ωB97M-V//ωB97X-D3(BJ) run on gas-phase dissociation C3H8⁺ → nPr⁺ (rearranged) + H, parent molecule: propane (remark: not checked against measurements) finished: D(0 K) = 0.69 eV
optB88-vdW//rev-vdW-DF2 run on CH3C(N)CH2O* + O* → CH3C(N)CHO* + OH* on Cu(111) (remark: not checked against measurements) finished: ΔrE for separately adsorbed species = -0.39 eV
optB88-vdW//r2SCAN+rVV10 run on bare W(110), (cyclopentadienyl)tris(dimethylamido)hafnium adsorbed on a full inhibitor layer of bis(dimethylamino)dimethylsilane (bound by SiMe2(NMe2)2 → SiC4H12N* + C2H6N*; 1.3 per nm²), less one molecule per cell,, 1.48 nm² cell (remark: not checked against measurements) finished: ΔE_ads for the molecularly adsorbed state (negative = stable) = -1.78 eV
a collision-limit estimate on ωB97M-V//PBE0-D3(BJ) run on gas-phase reaction [Ga(vinyl)Cl2]2 → 2 Ga(vinyl)Cl2 (remark: not checked against measurements) finished: log10 k∞ (s⁻¹), upper bound, 200 °C = 9.2, log10 k∞ (s⁻¹), upper bound, 300 °C = 11.0, log10 k∞ (s⁻¹), upper bound, 400 °C = 12.2